| formula | symmetry | method | remark | highest zone-center phonon [cm⁻¹] |
|---|---|---|---|---|
| HfSiC2 | #186 | DFT (LDA) | without LO-TO splitting | 848 |